DFT results

Sr3MgO (Pm-3m) was studied in r2SCAN+rVV10, where its dip position in the reflection spectrum equals 740 nm and its dip reflectivity R_dip equals 34 %.
Sr3AgAu2 (Cmmm) was studied in r²SCAN, where its dip position in the reflection spectrum equals 610 nm and its dip reflectivity R_dip equals 39 %.